Calculated properties

formula & space group & case & functional & result \\
\hline
IrCo₃Si₄ & R3 & [0001], [1-100] shear strain component = +1.5% & DFT (r2SCAN) & mean nearest-neighbor separation 2.321 Å; d_min(Co–first shell) 2.291 Å; distance from Co to its farthest first-shell neighbor 2.804 Å \\
PbHfNSb & P3m1 & - & DFT (PBEsol) & ΔE_f -0.66 eV atom⁻¹ \\